DFT results

| Formula | Case | Functional | Remark | Result |
|---|---|---|---|---|
| amorphous In-Ga-Zn oxide (In:Ga:Zn = 4:1:1) | O atom (bonded to 3 In and 1 Ga at 1.95 to 2.31 Å), defect-free, quenched sample 2 | HSE06 on r2SCAN geometries | such values missed their lab check; a learned potential made the glass | ¹⁷O NMR quadrupolar coupling parameter C_Q -2.06 MHz |
| a-InGaZnO4 (low density, 5.24 g/cc) | O atom (bonded to 2 In and 1 Ga; to 1 In, 1 Ga and 1 Zn without the defect; 3.81 Å from the defect) at an O vacancy holding two H (charge +2; as one H on metal and a hydroxyl; the missing O was bonded to 2 In and 2 Zn; nearest metals Zn at 1.9 Å, Zn at 2.0 Å, In at 2.3 Å, In at 2.7 Å and Ga at 3.5 Å) | r²SCAN | such values missed their lab check; a learned potential made the glass | ¹⁷O NMR quadrupolar coupling parameter C_Q -2.73 MHz; EFG asymmetry parameter η 0.50 |
| indium zinc oxide (amorphous, 2 In per 1 Zn) | O atom (bonded to 3 In; 3.87 Å from the defect) at an O vacancy (charge +2; the missing O was bonded to 1 In and 3 Zn; nearest metals Zn at 2.0 Å, Zn at 2.0 Å, Zn at 2.3 Å, In at 2.7 Å and In at 3.3 Å) | HSE06 on r2SCAN geometries | such values missed their lab check; a learned potential made the glass | ¹⁷O NMR quadrupolar coupling parameter C_Q 3.86 MHz |
| amorphous In-Ga-Zn-O (In:Ga:Zn = 1:3:6) | O atom (bonded to 2 In and 2 Zn at 2.01 to 2.25 Å), defect-free quenched configuration #4 | LAK on r2SCAN geometries | such values missed their lab check; a learned potential made the glass | ¹⁷O NMR quadrupolar coupling parameter C_Q -1.44 MHz |
| amorphous In-Ga-Zn-O (In:Ga:Zn = 3:1:1) | O atom (bonded to 1 In and 2 Ga; 3.94 Å from the defect) at interstitial H (charge +1; as a hydroxyl; nearest metals In at 2.5 Å, In at 2.8 Å, In at 2.9 Å, In at 3.1 Å and In at 3.1 Å) | LAK on r2SCAN geometries | such values missed their lab check; a learned potential made the glass | ¹⁷O NMR quadrupolar coupling parameter C_Q 5.17 MHz |
| amorphous In-Ga-Zn oxide (In:Ga:Zn = 4:2:3) | O atom (bonded to 2 In and 1 Ga; to 3 In and 1 Ga without the defect; 3.36 Å from the defect) at interstitial H (charge -1; as a hydroxyl; nearest metals Zn at 2.5 Å, In at 2.7 Å, In at 2.7 Å, In at 2.9 Å and Ga at 3.1 Å) | LAK on r2SCAN geometries | such values missed their lab check; a learned potential made the glass; it may ionize in a larger cell; metals trap two of the electrons, and in HSE06 such forms are almost never as stable as charge +1; the sign means little, as η is near 1 | ¹⁷O NMR quadrupolar coupling parameter C_Q -3.80 MHz |
| indium gallium oxide (amorphous, 1 In per 5 Ga) | O atom (bonded to 1 In and 2 Ga; 2.89 Å from the defect) at an O vacancy (charge +2; the missing O was bonded to 4 Ga; nearest metals Ga at 2.2 Å, Ga at 2.2 Å, Ga at 2.5 Å, Ga at 2.7 Å and Ga at 3.5 Å) | HSE06 on r2SCAN geometries | such values missed their lab check; a learned potential made the glass | ¹⁷O NMR quadrupolar coupling parameter C_Q 6.04 MHz |
| amorphous In-Ga-Zn-O (In:Ga:Zn = 1:2:1) | O atom (bonded to 3 In and 1 Ga; 3.40 Å from the defect) at interstitial H (charge -1; as a hydroxyl; nearest metals Ga at 2.5 Å, Ga at 2.6 Å, Ga at 2.9 Å, Ga at 3.0 Å and Zn at 3.2 Å) | HSE06 on r2SCAN geometries | such values missed their lab check; a learned potential made the glass; metals trap two of the electrons, and in HSE06 such forms are almost never as stable as charge +1 | ¹⁷O NMR quadrupolar coupling parameter C_Q -2.70 MHz |
| amorphous In-Ga-Zn-O (In:Ga:Zn = 2:1:1) | O atom (bonded to 2 In and 1 Zn; 3.73 Å from the defect) at an O vacancy (charge 0; the missing O was bonded to 1 In, 1 Ga and 1 Zn; nearest metals Ga at 1.4 Å, In at 1.8 Å, Zn at 2.0 Å, In at 3.6 Å and In at 3.8 Å) | r²SCAN | such values missed their lab check; a learned potential made the glass | ¹⁷O NMR quadrupolar coupling parameter C_Q 4.73 MHz; EFG asymmetry parameter η 0.26 |
| amorphous In-Ga-Zn oxide (In:Ga:Zn = 2:1:2) | O atom (bonded to 2 In, 1 Ga and 1 Zn; 2.69 Å from the defect) at interstitial H (charge +1; as a hydroxyl; nearest metals Ga at 2.3 Å, Zn at 2.5 Å, In at 2.5 Å, Ga at 2.6 Å and Zn at 2.9 Å) | r²SCAN | such values missed their lab check; a learned potential made the glass | ¹⁷O NMR quadrupolar coupling parameter C_Q 2.53 MHz; EFG asymmetry parameter η 0.62 |
| gallium zinc oxide (amorphous, 2 Ga per 1 Zn) | O atom (bonded to 2 Ga and 1 Zn at 1.83 to 1.98 Å) (the lower in coupling of 2 such), defect-free quenched configuration #2 | r²SCAN | such values missed their lab check; a learned potential made the glass | ¹⁷O NMR quadrupolar coupling parameter C_Q 4.57 MHz; EFG asymmetry parameter η 0.27 |
| indium zinc oxide (amorphous, 1 In per 3 Zn) | O atom (bonded to 2 In and 2 Zn at 1.97 to 2.21 Å), defect-free quenched configuration #2 | LAK on r2SCAN geometries | such values missed their lab check; a learned potential made the glass; the sign means little, as η is near 1 | ¹⁷O NMR quadrupolar coupling parameter C_Q 2.43 MHz |